First-principles data

Crystal & Case & Functional & Remark & As 4p share of the extra electron's orbital in the relaxed anion [%] & Cl 3p share of the extra electron's orbital in the relaxed anion [%] & Root-mean-square radius of the extra electron's orbital in the relaxed anion [Å] \\
\hline
gaseous AsCl2 & name: arsenic dichloride & ωB97M-V//ωB97X-D3(BJ) & a ground state's spin is unsure & 86 & 13 & 1.8 \\